First-principles data

Ti5Si3 (titanium silicide) (P6_3/mcm, #193), dissolved Cd, rich limits set by the pure elements or spontaneous vacancies, ignoring other compounds by PBEsol on r²SCAN geometries (remark: not checked against measurements; this route is in doubt) -> Q_int (equilibrium, Ti-rich, from the most stable site) 2.74 eV, Q_int (equilibrium, Si-rich, from the most stable site) 3.00 eV
CoSi2 (Fm-3m), dissolved Sb, rich limits set by the pure elements or spontaneous vacancies, ignoring other compounds by optB86b-vdW on r²SCAN geometries (remark: not checked against measurements; a lower, disordered structure isn't counted; this route is in doubt) -> Q_int (equilibrium, Co-rich, from the most stable site) 4.82 eV, Q_int (equilibrium, Si-rich, from the most stable site) 4.15 eV
Ti2N (titanium nitride) (P4_2/mnm, #136), dissolved Pd, rich limits set by the pure elements or spontaneous vacancies, ignoring other compounds by r²SCAN (remark: not checked against measurements) -> Q_int (equilibrium, Ti-rich, from the most stable site) 1.45 eV, Q_int (equilibrium, N-rich, from the most stable site) 3.65 eV
TiC (titanium carbide) (Fm-3m, #225), dissolved Fe, rich limits set by the pure elements or spontaneous vacancies, ignoring other compounds by PBEsol on r²SCAN geometries (remark: not checked against measurements) -> Q_int (equilibrium, Ti-rich, from the most stable site) 4.16 eV, Q_int (equilibrium, C-rich, from the most stable site) 4.82 eV
Ta2C (tantalum carbide) (P-3m1, #164), dissolved Cr, rich limits set by the pure elements or spontaneous vacancies, ignoring other compounds by optB86b-vdW on r²SCAN geometries (remark: not checked against measurements) -> Q_int (equilibrium, Ta-rich, from the most stable site) 6.27 eV, Q_int (equilibrium, C-rich, from the most stable site) 7.26 eV
TaN (tantalum nitride) (P-6m2, #187), dissolved Cr, rich limits set by the pure elements or spontaneous vacancies, ignoring other compounds by r²SCAN (remark: not checked against measurements) -> Q_int (equilibrium, Ta-rich, from the most stable site) 10.41 eV, Q_int (equilibrium, N-rich, from the most stable site) 13.07 eV
VN (vanadium nitride) (P-6m2, #187), dissolved Li, rich limits set by the pure elements or spontaneous vacancies, ignoring other compounds by RPBE on r²SCAN geometries (remark: not checked against measurements; this route is in doubt) -> Q_int (equilibrium, V-rich, from the most stable site) 4.14 eV, Q_int (equilibrium, N-rich, from the most stable site) 6.09 eV
HfB2 (hafnium boride) (P6/mmm, #191), dissolved Fe, rich limits set by the pure elements or spontaneous vacancies, ignoring other compounds by RPBE on r²SCAN geometries (remark: not checked against measurements; may not be converged with the cell's size; a moment differs between the k-meshes; this route is in doubt) -> Q_int (equilibrium, Hf-rich, from the most stable site) 6.57 eV, Q_int (equilibrium, B-rich, from the most stable site) 8.31 eV